First-principles data

Compound & Symmetry & System & Method & Remark & Result \\
\hline
GeSb$_{2}$Se$_{4}$ & I$\bar{4}$m2 & - & r2SCAN & - & theoretical density 5.752 g cm⁻³; ⟨d$_{NN}$⟩ 2.817 Å; a-axis lattice constant 5.694 Å; cell length c 11.26 Å; average first-shell bond length around the Se site 2.839 Å \\
Bi$_{2}$Te$_{2}$Se & - & isolated sheet & HSE06 & - & CBM depth below vacuum 4.07 eV \\
CsSc3Au2Te6 & C2/m & - & PBEsol & - & calculated band gap 0.00 eV \\
Al3NO3 & R-3m & +2% uniaxial strain along [0001], other dimensions held & PET-OMat-S+D3(BJ) (machine-learned potential) & - & strain energy 5.284 meV atom⁻¹; applied uniaxial stress (σ > 0 for tension) 9.102 GPa \\
ordered Sc$_{0.75}$Al$_{0.25}$N & Pmmm & +1.5% biaxial strain in the (100) plane & PBEsol & without LO-TO splitting & highest phonon wavenumber at q = 0 (without LO–TO splitting) 670 1/cm \\
VMnCS & P3m1 & +2.4% biaxial strain in the (0001) plane & PBE & - & total magnetic moment per atom 0.51 μB per atom \\
ReWS$_{4}$ & - & isolated sheet & PBEsol & - & WF 5.34 eV \\
Al$_{3}$Cd$_{10}$V$_{2}$ & Pnnm & - & PBE & - & cell volume per atom 20.6 Å3/atom \\